Computed values

Formula	Symmetry	Case	Method	Remark	Result
orthorhombic BN	#42	+2% equibiaxial strain in (010)	r2SCAN+rVV10	-	direction-averaged in-plane stress σ$_{ip}$ (positive for tension) 20.48 GPa
Ca4Si2Se7S	Pm	-0.8% biaxial strain in the (100) plane	r2SCAN+D4	-	theoretical minimum vertical band gap 2.833 eV
tetragonal ZrTiNi$_2$Cu$_2$In$_2$	#115	keeping the ZrTiPd$_2$Cu$_2$In$_2$ lattice	DFT-PBEsol	-	softest optical mode frequency at q = 0 (negative if unstable) 26.09 cm-1
tetragonal Ca$_3$MgRh$_4$N$_4$	#139	-	HSEsol	-	mean atomic volume 15 Å³/atom
MgAs2S6	C2/m	-	DFT (r2SCAN)	doubtful: it relaxed to a cell whose proportions differ from the given one's by over 8%	ΔH$_f$ -0.3 eV per atom
CaPd2Sn	R-3m	-	hybrid DFT (HSE06)	without LO-TO splitting	highest-frequency Γ mode without LO–TO splitting 216 cm-1
Mn3ZnC	Pm-3m	+1.2% biaxial strain in the (110) plane	DFT (r2SCAN)	-	softest optical mode frequency at q = 0 (negative if unstable) 144.7 cm-1
triclinic Li$_2$CdGeSe$_2$S$_2$	#1	-	DFT (r2SCAN)	-	softest optical mode frequency at q = 0 (negative if unstable) 67.24 cm-1